Compound & Space group & Case & Functional & Remark & Result \\
\hline
CH$_3$C(N)NCH(CH)CH$_2$(ads) → CH$_3$C(N)N(ads) + CH$_2$CHCH(ads) on mixed-terminated (Al/Co) CoAl(110) & - & - & rev-vdW-DF2 & - & carbon-nitrogen distance in the activated complex (bond being broken) 2.10 Å; rigid-slab imaginary frequency at the first-order saddle point, given as a positive number 260 1/cm; net QTAIM charge on the adsorbate in the transition state -2.76 e; ΔZPE‡ (forward) -0.08 eV \\
substitutional Zn at the Ni site 2.1 Å below the Al/Ni-terminated NiAl(110) surface & - & - & BEEF-vdW on rescaled rev-vdW-DF2 geometries & the same calculation in rev-vdW-DF2 missed its lab check on pure metals & ΔE for host + Zn(s) → host with Zn replacing one Ni + Ni(s, ferromagnetic) 1.32 eV; energy of the impurity at this site relative to the same kind of site 4.2 Å deep (negative means more stable here) -0.24 eV \\
carbon (C) & Fd$\bar{3}$m, No. 227 & Cl$_{C}$, charge -1, 2 unpaired electrons, no free-carrier scattering & PBEsol (partly with r²SCAN force constants) + T-matrix and Boltzmann transport & the same calculation in r2SCAN missed its lab check on dopants that give free carriers; leaves out scattering by the defect's spin or reorientation; from a small supercell, whose images affect the defect strongly; the force constants are rough & lattice thermal conductivity (LTC) with 1 × 10^17 defects/cm^3 at T = 300 K 2290 W m⁻¹ K⁻¹; 300 K lattice thermal conductivity at a defect density of 1E18 cm-3 2120 W m⁻¹ K⁻¹; lattice thermal conductivity at 300 K for a defect concentration of 1 × 10¹⁹ cm⁻³ 1400 W m⁻¹ K⁻¹; κ$_L$ at 300 K with 1 × 10²⁰ defects/cm³ 542 W m⁻¹ K⁻¹ \\
P at the Σ9 (221)[1$\bar{1}$0] symmetric tilt grain boundary in bcc Mo & - & substituting for Mo, 1.12 solute atoms per nm² & r²SCAN + Landauer transport & this method missed its lab check on pure metals' clean boundaries; may not be converged & RA_doped − RA_clean -0.043 fΩ m²; specific resistance 0.851 fΩ m²; mean electron reflectivity 50.4 %; Landauer conductance per unit area 0.5929 ×10¹⁵ S/m² \\
gas-phase bond cleavage in ScOBr⁻ yielding ScO + Br⁻ & - & - & ωB97M-V//ωB97X-D3(BJ) & not checked against measurements & ΔE$_{diss}$(0 K) 2.21 eV \\
a-In$_2$O$_3$ & - & In atom (bonded to 6 O; 2.95 Å from the defect) at interstitial H (charge +1; as a hydroxyl; nearest metals In at 2.5 Å, In at 2.6 Å, In at 2.9 Å, In at 3.1 Å and In at 3.3 Å) & LAK on r²SCAN geometries & such values missed their lab check, which had only other elements; a learned potential made the glass; the structure isn't a minimum in HSE06 & QCC C_Q for In-115 -140 MHz \\
dipolar dissociation (DD) channel e⁻ + SbFBr → Br⁻ + [SbF]⁺ + e⁻ (gas phase) & - & - & PBE0-D3(BJ)//ωB97X-D3(BJ) & not checked against measurements & thermochemical threshold at 0 K 8.26 eV \\
a free-standing (101) film of 8 cation layers cut from polar orthorhombic (Pca21) ZrO2 & - & polar axis c, with 5 H2O taken up on each face per 37 Å² cell & r²SCAN+rVV10 & not checked against measurements; it may have no barrier to the lower form; only metastable & average bond length d$_{avg}$ of O coordinated to 3 metal atoms at the surface with positive polarization charge 2.10 Å; mean Bader charge of 3-coordinate oxygen at the positively polarised face -1.32 e; average M–OH bond length for OH attached to 1 metal center at the P+ surface 2.13 Å; mean atoms-in-molecules (AIM) charge of OH linked to 1 cation on the positively poled face -0.70 e; average cation–OH bond length for 2-fold coordinated OH on the positive polar surface 2.17 Å; mean q$_{Bader}$ of OH bound to 2 cations (P+ surface) -0.69 e \\
(001) slab of ZrO$_2$ in the monoclinic P21/c phase between shorted Mo(110) capacitor plates & - & 8 cation planes thick, clamped to the polar phase's lattice, twofold axis a along the polar phase's long axis, bcc Mo strained to fit the film, abrupt single-domain model & PBEsol with a finer k-mesh on r²SCAN+rVV10 geometries & not checked against measurements & relative energy (same capacitor with a polar film = 0) -21 meV per formula unit \\
reaction Ti(N(CH3)2)2Cl2* + Al* → Ti(N(CH3)2)2Cl* + AlCl* on Al-terminated Al3Ti(110) & - & - & rev-vdW-DF2 & this method puts whole depositions too far uphill & Δ$_r$E for separately adsorbed species -0.13 eV \\
reaction Si(CF$_3$)Cl$_2$(g) + e⁻ → SiCl$_2$(g) + CF$_3$⁻(g) & - & - & B2GP-PLYP-D3(BJ)//ωB97X-D3(BJ) & not checked against measurements & thermochemical threshold at 0 K 0.03 eV \\
absorbed moisture (a single H2O, molecular or as two -OH groups) in amorphous indium-gallium-zinc oxide with a metal atom ratio of 3:1:2 & - & charge 0, as two hydroxyls, with O bonded to Zn at 1.90 Å, Zn at 1.96 Å, and O bonded to Zn at 1.93 Å, Zn at 2.04 Å, Zn at 2.13 Å & DFT (r2SCAN) & a learned potential made the glass & harmonic wavenumber of the highest localised defect vibration (host immobilised) 3654 1/cm; mean q$_{Bader}$ of that O -1.27 e \\
silicon (Si) & - & Ta$_{i}$, charge +2, spin 3/2, about Td symmetry, nucleus: Si with 4 Si at 2.35 to 2.36 Å, 4.54 Å from the atom with the most spin, mean of 12 alike & DD-PBE0 on HSE06 geometries & sensitive to the k-mesh & spin-up minus spin-down electron count in the atom's Voronoi cell 0.010 electrons \\
gaseous [(AlMe2(OiPr))2]⁺ & - & doublet, cation of: isopropoxodimethylaluminium dimer & ωB97X-D3(BJ) & - & lowest Hirshfeld partial charge on any Al atom 0.50 e; most positive Al net atomic charge by Hirshfeld partitioning 0.58 e; least positive methyl ligand charge (Hirshfeld) -0.18 e; maximum Hirshfeld charge on a single methyl ligand 0.24 e; Hirshfeld charge on each isopropoxo ligand 0.04 e; lowest Hirshfeld spin population among the aluminum atoms 0.00 \\
magnesia (MgO) & - & V$_{Mg}$, charge -1, spin 1/2, about C4v symmetry, nucleus: Mg with 6 O at 2.01 to 2.22 Å, 2.22 Å from the atom with the most spin & hybrid DFT (HSE06) & HSE06, which gave the structure, may spread the hole too far; the isotropic part lacks core polarization & A$_{iso}$(²⁵Mg) 5.49 MHz; anisotropic ²⁵Mg hyperfine coupling constant b (A∥ = a + 2b) -0.85 MHz \\
reaction RhO(MeCp)* → Rh(MeCp)* + O* on Rh(111) & - & - & r²SCAN+rVV10//rev-vdW-DF2 & this method puts whole depositions too far uphill; the slab's lower magnetic state isn't used & Δ$_r$E for separately adsorbed species -0.28 eV \\